DFT-HSE06 predicts that the C-C pair (C_O–C_O) in m-ZrO2 (charge -1, spin 1/2, on the O site with 4 Zr at a mean 2.21 Å and the O site with 3 Zr at a mean 2.09 Å, about C1 symmetry, nucleus: Zr with 6 O at 2.11 to 2.21 Å and 1 C at 2.41 Å, 2.95 Å from the atom with the most spin) (remark: hardly checked against measurements for such a metal; this charge is never the stable one; much of the isotropic part may be the PAW potential's error; the isotropic part is numerically unsure by about 3 MHz; the orbital term is left out, and may be large; the isotropic part lacks core polarization) has a zirconium-91 principal hyperfine coupling (smallest in magnitude) of -30.6 MHz, a ⁹¹Zr principal hyperfine coupling constant of intermediate magnitude of -33.3 MHz and a largest-magnitude principal value of the ⁹¹Zr hyperfine tensor of -50.8 MHz.
DFT-HSE06 gives the W-vacancy pair (W_Hf–V_O) in ordered Hf0.5Zr0.5O2 (space group Pc) (polar orthorhombic phase, Hf and Zr in alternate (001) planes, charge 0, spin 1, on the O site with 2 Hf and 2 Zr at a mean 2.19 Å, about C1 symmetry, nucleus: Zr with 6 O at 2.04 to 2.36 Å, 3.3 Å from the atom with the most spin) (remark: hardly checked against measurements for such a metal; the isotropic part is numerically unsure by about 3 MHz; the isotropic part lacks core polarization) a zirconium-91 principal hyperfine coupling (smallest in magnitude) of 5.80 MHz, a ⁹¹Zr principal hyperfine coupling constant of intermediate magnitude of 6.11 MHz and a largest-magnitude principal value of the ⁹¹Zr hyperfine tensor of 8.60 MHz.